First-principles data

r2SCAN gives vacancy-mediated migration of bismuth in Al (space group #225) (substituting for Al, as a complex with a vacant Al site) a Bi magnetic moment at the saddle point of 0 μB, a saddle-point relaxation volume of 17.5 Å^3 and a closest Bi-Al contact in the saddle-point configuration of 2.87 Å.